r2SCAN meta-GGA gives Sc2AsTe (P63/mmc) an average linear thermal expansion coefficient at room temperature of 11.2 10⁻⁶/K, an average linear thermal expansion coefficient between 300 and 1000 K of 11.9 10⁻⁶/K, a direction-averaged linear thermal expansivity at room temperature from a full quasi-harmonic calculation of 11.8 10⁻⁶/K, an electronic component αe of the coefficient of thermal expansion of 0.1 10⁻⁶/K, a thermodynamic Gruneisen parameter (300 K) of 1.52 and a thermal pressure coefficient γV at room temperature of 2.6 MPa/K.
HSE06 hybrid DFT predicts that the S 2p3/2 core level of 2H-WS2 (P63/mmc) has a core-electron binding energy (CEBE) measured from the VB top of 161.72 eV.
r²SCAN+rVV10 predicts that BaGeP2 (I-42d) (at 300 K) has an ω at 50% κph accumulation of 40 cm-1 and an ω at 90% κph accumulation of 122 cm-1.
r2SCAN meta-GGA gives CuGaSeS (Cc) (at 600 K) a lattice thermal conductivity along the a axis of 3.4 W/(m K), a phonon thermal conductivity along b of 3.0 W/(m K) and a phonon thermal conductivity parallel to c of 3.6 W/(m K).
HSE06 hybrid DFT gives Cu3MoO3F3 (R3) an ε_inf of 6.16, a refractive index (RI) of 2.48, a refractive index anisotropy (Δn) of 0.668, a below-gap reflectance of 0.181 and a clamped-ion polarisability of 18.0 Å³ per formula unit.
HSE06+SOC gives valence-band holes in Sr2Hf3O8 (C2/m) a thermoelectric power at 900 K and a carrier density of 1e+18 cm⁻³ of 832 μV K⁻¹, a thermoelectric power at 900 K and a carrier density of 1e+19 cm⁻³ of 633 μV K⁻¹, a thermoelectric power at 900 K and a carrier density of 1e+20 cm⁻³ of 435 μV K⁻¹ and a thermoelectric power at 900 K and a carrier density of 1e+21 cm⁻³ of 241 μV K⁻¹.
HSE06+SOC gives valence-band holes in LiBeAs (P4/nmm) a peak relaxation-time-normalized power factor at room temperature of 17 ×10¹⁰ W/(m K² s), a peak relaxation-time-normalized power factor at 600 K of 42 ×10¹⁰ W/(m K² s) and a peak relaxation-time-normalized power factor at 900 K of 71 ×10¹⁰ W/(m K² s).
r2SCAN meta-GGA predicts that gamma-LiAlSiO4 has a static dielectric constant κ of 5.3. In the lab, LiAlSiO4 (β-eucryptite) shows a static permittivity of 5.5 (ceramic, 99% dense, sintered with 3% Li2O-GeO2 glass).
HSE06 hybrid DFT gives Cs2SiAs2 (Ibam) an ε_inf of 5.47, a refractive index (RI) of 2.34, a refractive index anisotropy (Δn) of 0.492, a below-gap reflectance of 0.161 and a clamped-ion polarisability of 25.0 Å³ per formula unit.
r²SCAN+SOC predicts that electrons in CdC4N2H4Cl2 (C2/m) has a thermoelectric power at 900 K and a carrier density of 1e+18 cm⁻³ of -715 μV K⁻¹, a thermoelectric power at 900 K and a carrier density of 1e+19 cm⁻³ of -516 μV K⁻¹, a thermoelectric power at 900 K and a carrier density of 1e+20 cm⁻³ of -319 μV K⁻¹ and a thermoelectric power at 900 K and a carrier density of 1e+21 cm⁻³ of -132 μV K⁻¹.
r2SCAN meta-GGA predicts that clinopyroxene MgGeO3 (C2/c) has an ω_max of 908 cm-1, an ωLO,max at Γ of 900 cm-1, a mean vibrational frequency of 419 cm-1, an equivalent Debye temperature for the first phonon frequency moment of 804 K, a largest gap in the phonon spectrum of 70 cm-1 and a zero-point energy of 78.0 meV/atom.
r2SCAN meta-GGA gives magnesium sulfide (MgS) (R3m) (remark: signs depend on the cell's orientation) a piezoelectric charge constant (d15) of 8.5 pC/N, a piezoelectric charge constant (d22) of 1.9 pC/N, a piezoelectric charge constant (d31) of 3.9 pC/N and a piezoelectric charge constant (d33) of -8.1 pC/N.